Calculated properties

Task: estimate the r2SCAN result for alpha-IrV (Cmmm) (+2.4% axial strain along [010] at fixed cross-section) (remark: without LO-TO splitting).
Answer: highest phonon wavenumber at q = 0 (without LO–TO splitting) 336 cm^-1

Q: What does TPSSh give for ClFILa (R3m)?
A: The calculated smallest direct gap is 3.980 eV.